Computed values

compound & case & functional & remark & quadrupole coupling C_Q of ⁶⁷Zn [MHz] \\
\hline
amorphous phase of InGaZnO4 (270 K/ps quench) & Zn atom (bonded to 4 O; 3.58 Å from the defect) at interstitial H (charge -1; as H on metal; nearest metals Zn at 1.6 Å, In at 2.1 Å, Ga at 2.3 Å, Ga at 2.9 Å and Ga at 3.0 Å) & LAK on r2SCAN geometries & such values missed their lab check; a learned potential made the glass; usually not the lowest form at this charge & 19.5 \\